| compound | case | method | remark | result |
|---|---|---|---|---|
| Mo(C6H6) adsorbed on the Si-terminated Mo3Si(110) surface precovered with 17.7 Si atoms/nm² | slab cell with a surface area of 1.35 nm² | rev-vdW-DF2 | this method missed its lab check on clean surfaces; the search may have missed a lower arrangement of the layer | E_form (ref. Mo(s), CH4(g), H2(g)) 5.19 eV; ΔE_ads relative to the clean surface (positive = weaker adsorption) -0.01 eV |
| V_O near the amorphous-Al2O3/SnO(001) interface | site with bonds to 3 Al in the amorphous Al2O3 layer, 4.9 Å from interface 2, E_F at the top of the SnO valence band, with respect to O2 molecules | r²SCAN+rVV10 | one site in one model; not checked against measurements | formation energy, charge state +1 7.20 eV; formation energy, charge state 0 6.75 eV |
| BOC(CH3)(CHC(CH3)(O)) on Ir(100) | - | RPBE//rev-vdW-DF2 | the same calculation in rev-vdW-DF2 missed its lab check | reaction energy of formation from gaseous BH3, H2O, CH4 and H2 3.73 eV |
| a-In-Ga-Zn-O (In:Ga:Zn = 10:1:1) containing an O_i defect | where, in charge state 0, a peroxide bond joins an O with 2.17 and 2.21 Å bonds to In and an O with 2.16 and 2.24 Å bonds to In, E_F at the conduction band bottom, referenced to half the energy of O2 | hybrid DFT (HSE06) | a learned potential made the glass; not checked against measurements, and a related check on crystals missed; a single hole may be bound too weakly; one site in one model | formation energy of the defect in the -1 charge state 0.84 eV |